[r2SCAN+rVV10] a-Si3N4 surface bearing 4.3 NH2 groups and 4.3 NH groups per nm², reaction N-H* + HfI4 → N-HfI3* + HI at a full inhibitor layer of acetic acid (bound by AcOH + NH2* → C2H3O2* + NH3; 4.3 per nm²), 1.16 nm² cell (remark: one patch of a glass that a learned potential made; the slab has a lower form): Bader charge of the reacting H atom at the transition state = 0.12 e, Bader charge of the reacting Hf atom at the transition state = 2.40 e, Bader charge of the reacting I atom at the transition state = -0.19 e